Calculated properties

crystal; symmetry; case; functional; remark; result
interface of In₀.₈₁₂₅Ga₀.₁₈₇₅As₀.₀₆₂₅P₀.₉₃₇₅ with In₀.₅Al₀.₀₆₂₅Ga₀.₄₃₇₅As, pseudomorphic on In₀.₆₂₅Al₀.₃₇₅As(001); -; -; HSE06 + spin-orbit coupling; -; "Ec(second layer) - Ec(first layer) -0.272 eV; Ev(first layer) - Ev(second layer) -0.299 eV; computed Eg(first layer) 1.23 eV; computed Eg(second layer) 0.659 eV"
Fm-3m Pt(111) on P42/nmc HfO2(001), fit 3; -; -; r²SCAN+rVV10; this method failed a lab check: work of separation; work of separation W_sep 1.47 J/m²
Sb₂Te (0001)/Ga₂AsP (001) [zincblende (100)] junction, fit 4; -; -; r²SCAN+rVV10; -; "minimum interfacial distance 2.67 Å; dipole potential step across the interface -0.211 eV"
hexagonal GaN (112̄0)/SnO (001) junction; -; -; r²SCAN+rVV10; -; "work of separation W_sep 0.797 J/m²; minimum interfacial distance 2.78 Å; dipole potential step across the interface 1.19 eV"
orthorhombic Mg₃Se₂S; Cmc2₁; (110) surface plane; r²SCAN; -; E_surf 0.55 J/m²
CaMg₂Bi₂ (0001)/Ge (111) junction; -; -; r²SCAN+rVV10; -; "work of separation W_sep 1.18 J/m²; minimum interfacial distance 2.66 Å; dipole potential step across the interface -1.45 eV"
single-layer PtTe₂/graphite; -; -; r²SCAN+rVV10; -; "work of separation without relaxation 0.297 J/m²; interlayer distance 3.63 Å; work function Φ of the contact 4.12 eV; VL shift on addition of the two-dimensional layer 0.341 eV"
Ca–BAs (110) interface; -; -; r²SCAN; -; interfacial energy γ -2.79 J/m²
interface of InAs with Al₀.₃₁₂₅In₀.₆₈₇₅As, pseudomorphic on InAs(001); -; -; HSE06 + spin-orbit coupling; -; "Ec(second layer) - Ec(first layer) 0.393 eV; Ev(first layer) - Ev(second layer) 0.0565 eV; computed Eg(first layer) 0.300 eV; computed Eg(second layer) 0.749 eV"
Fd-3m Lu2Ti2O7(100) on Fm-3m SrPo(100); -; -; r²SCAN+rVV10 with HSE06 band edges; -; "Ev(film) - Ev(substrate) -3.15 eV; Ec(film) - Ec(substrate) -0.370 eV"
Mn4Fe3Al; R-3m; -; r²SCAN; -; relative mass increase Δm/m0 for the first Mg uptake step 16.4 %
1L-MoSTe/1L-W₀.₅Mo₀.₅S₂; -; -; HSE06 with r²SCAN's spin-orbit shift; -; "computed Eg(bottom layer) 2.05 eV; computed Eg(top layer) 1.49 eV"
4H SiC (112̄0)/Sr₂Sn (100) junction; -; -; r²SCAN+rVV10; -; "work of separation W_sep 1.39 J/m²; minimum interfacial distance 2.63 Å; dipole potential step across the interface 2.33 eV"
SrPd₅ (101̄0)/TaB (111) junction, fit 3; -; -; r²SCAN+rVV10; -; "work of separation W_sep 4.30 J/m²; minimum interfacial distance 2.07 Å; Φ(film) − Φ(substrate) 0.937 eV"
P-31m Ta2N(10-10) on P63/mmc PtSn(10-10); -; -; r²SCAN+rVV10; -; "work of separation W_sep 2.58 J/m²; minimum interfacial distance 2.26 Å; Φ(film) − Φ(substrate) -0.360 eV"
single-layer BiOI/Cd (0001); -; -; r²SCAN+rVV10 with HSE06 band edges; this method failed a lab check: a barrier's change between two contacts, against spectra; "Schottky barrier Φn -0.465 eV; Schottky barrier Φp 2.52 eV"
K (110)/MoSe₂ (0001) junction; -; -; r²SCAN+rVV10; this method failed a lab check: work of separation; work of separation W_sep 0.607 J/m²
1L-PtSeTe/1L-ZrNBr; -; -; r²SCAN+rVV10 with HSE06 band edges; this method failed a lab check: barrier for holes; Ev(bottom layer) - Ev(top layer) -2.21 eV
interface of β-Ga0.75Al1.25O3 with β-AlGa0.75In0.25O3, pseudomorphic on β-AlGa0.75In0.25O3(010); -; -; a dielectric-dependent hybrid + spin-orbit coupling; this method failed a lab check: barrier for holes; Ev(first layer) - Ev(second layer) 0.0172 eV
Ni₃Ge (110)/A15 W (100) junction, fit 3; -; -; r²SCAN+rVV10; -; "work of separation W_sep 5.85 J/m²; minimum interfacial distance 2.40 Å; Φ(film) − Φ(substrate) -0.548 eV"
Fm-3m Au(111) on P-3m1 SrMg2As2(0001); -; -; r²SCAN+rVV10; this method failed a lab check: work of separation; work of separation W_sep 1.37 J/m²
Al₅C₃N (0001) on ZnTe (110); -; -; r²SCAN+rVV10 with HSE06 band edges; -; "Ev(film) - Ev(substrate) -0.115 eV; Ec(film) - Ec(substrate) 0.152 eV"
TiCoSb (110)/cubic GeTe (110) junction; -; -; r²SCAN+rVV10; -; "work of separation W_sep 2.03 J/m²; minimum interfacial distance 2.46 Å; dipole potential step across the interface -0.517 eV"
hexagonal Ni₃Sn; -; -; r²SCAN+rVV10; -; "r2SCAN+rVV10 work of adhesion Wad with Zn(0001) 2.45 J/m²; excess energy per unit area of the interface with zinc (0001) at the r²SCAN+rVV10 level 0.01 J/m²; Wad/W_coh with Zn(0001) (r²SCAN+rVV10) 2.058"
Pt (100)/Lu₂O₃ (110) junction, fit 3; -; -; r²SCAN+rVV10; -; "minimum interfacial distance 2.05 Å; dipole potential step across the interface 2.13 eV"
Na (110)/MgPd (110) junction; -; -; r²SCAN+rVV10; -; "work of separation W_sep 1.12 J/m²; minimum interfacial distance 2.80 Å; Φ(film) − Φ(substrate) -1.26 eV"
Pmn21 Cu2ZnSiS4(010) on P-3m1 Pr2O2S(0001); -; -; r²SCAN+rVV10; -; "work of separation W_sep 0.590 J/m²; minimum interfacial distance 1.89 Å; dipole potential step across the interface 0.856 eV"
P42/mnm MgF2(110) on Fm-3m Mg2Si(110); -; -; r²SCAN+rVV10 with HSE06 band edges; -; "Ev(film) - Ev(substrate) -7.17 eV; Ec(film) - Ec(substrate) 1.92 eV"
1L-HfSeS/1L-PdS₂; -; -; r²SCAN+rVV10 with HSE06 band edges; this method failed a lab check: barrier for holes; Ev(bottom layer) - Ev(top layer) -0.0926 eV
P61 In2Se3(10-10) on I-42d CuInSe2(110); -; -; r²SCAN+rVV10 with HSE06 band edges; -; "Ev(film) - Ev(substrate) -0.825 eV; Ec(film) - Ec(substrate) 0.298 eV"
ScSi₃ electrode on ZrO₂; -; -; r²SCAN; a learned potential made the glass; "vacuum work function of the separated metal slab 3.29 eV; ideal work of separation with unrelaxed surfaces 2.35 J/m²"
InP (110) on SiO₂ (001) (P4₁2₁2), fit 3; -; -; r²SCAN+rVV10 with HSE06 band edges; -; "Ev(film) - Ev(substrate) 3.38 eV; Ec(film) - Ec(substrate) -2.80 eV"